HSE06 run on AsCaLi (space group Pnma) finished: theoretical smallest direct gap = 1.83 eV, theoretical band-gap energy (incl. SOC) = 1.77 eV, ρ_calc = 3.29 g cm⁻³, ΔE vs. competing phases = -81 meV/atom
HSE06 run on InMg2O6Sb (space group R3) finished: theoretical smallest direct gap = 4.27 eV, theoretical band-gap energy (incl. SOC) = 4.15 eV, ρ_calc = 5.67 g cm⁻³, ΔE vs. competing phases = -3 meV/atom; vs experiment: InMg2O6Sb (rhombohedral Mg3TeO6 type, R-3): density 5.43 g/cm³ (X-ray density)
HSE06 run on K2TiTeO6 (space group R3) finished: theoretical smallest direct gap = 4.23 eV, theoretical band-gap energy (incl. SOC) = 4.19 eV, ρ_calc = 3.93 g cm⁻³, ΔE vs. competing phases = -10 meV/atom
HSE06 run on GeNa2S3 (space group P2_1/c) finished: theoretical smallest direct gap = 3.66 eV, theoretical band-gap energy (incl. SOC) = 3.65 eV, ρ_calc = 2.48 g cm⁻³, ΔE vs. competing phases = -11 meV/atom; vs experiment: density 2.51 g/cm³ (monoclinic)
r2SCAN+U run on Ga4O9V2 (space group P-3c1) finished: theoretical smallest direct gap = 1.03 eV, theoretical band-gap energy (incl. SOC) = 1.03 eV
HSE06 run on Ga4SnSb2Te (space group I-42m) finished: theoretical smallest direct gap = 0.77 eV, theoretical band-gap energy (incl. SOC) = 0.55 eV
HSE06 run on MgTe3Zn2 (space group Imm2) finished: theoretical smallest direct gap = 2.56 eV
HSE06 run on In2Te3 (space group Imm2) finished: theoretical smallest direct gap = 0.98 eV, theoretical band-gap energy (incl. SOC) = 0.85 eV; vs experiment: In2Te3 (F-43m): smallest direct gap 1.14 eV (298 K); In2Te3 (α, F-43m): band gap 1.1 eV (298 K)
HSE06 run on Ag16CuHg7O32Si8 (space group P2) finished: theoretical smallest direct gap = 1.72 eV
HSE06 run on AcBiOTe2 (space group P4/nmm) finished: theoretical smallest direct gap = 1.02 eV, theoretical band-gap energy (incl. SOC) = 0.19 eV
HSE06 run on Cu2GeO3 (space group Cc) finished: theoretical smallest direct gap = 1.70 eV
HSE06 run on BaP2SrZn (space group Cmc2_1) finished: theoretical smallest direct gap = 1.49 eV, theoretical band-gap energy (incl. SOC) = 1.28 eV
HSE06 run on CaCd2Te4Zn (space group I-4) finished: theoretical smallest direct gap = 2.13 eV
HSE06 run on AgCuHgSnTe4 (space group I-4) finished: theoretical smallest direct gap = 0.29 eV, theoretical band-gap energy (incl. SOC) = 0.00 eV
HSE06 run on CuNSr (space group Pnma) finished: theoretical smallest direct gap = 1.15 eV, theoretical band-gap energy (incl. SOC) = 1.15 eV
HSE06 run on Tl2Te3 (space group Cc) finished: theoretical smallest direct gap = 1.17 eV, theoretical band-gap energy (incl. SOC) = 0.52 eV; vs experiment: Tl2Te3 (C2/c): band gap 0.7 eV
r2SCAN+U+rVV10 run on TiVO3 (space group R3c) finished: theoretical smallest direct gap = 1.12 eV
HSE06 run on AlSe3Y (space group Pm) finished: theoretical smallest direct gap = 2.45 eV
HSE06 run on MoAs2O6 (space group Aea2) finished: theoretical smallest direct gap = 2.55 eV, theoretical band-gap energy (incl. SOC) = 2.49 eV
HSE06 run on ordered Ta0.5Nb0.5O2 (space group C2/m) finished: theoretical smallest direct gap = 1.15 eV
HSE06 run on KLiS (space group P4/nmm) finished: theoretical smallest direct gap = 4.30 eV
HSE06 run on Na2GeO3 (sodium germanate) (space group Cmc2_1) finished: theoretical smallest direct gap = 5.16 eV, theoretical band-gap energy (incl. SOC) = 4.92 eV
HSE06 run on Be2Te3Zn (space group Cc) finished: theoretical smallest direct gap = 3.11 eV, theoretical band-gap energy (incl. SOC) = 2.45 eV
HSE06 run on Bi2In2Se5 (space group P3m1) finished: theoretical smallest direct gap = 0.80 eV, theoretical band-gap energy (incl. SOC) = 0.19 eV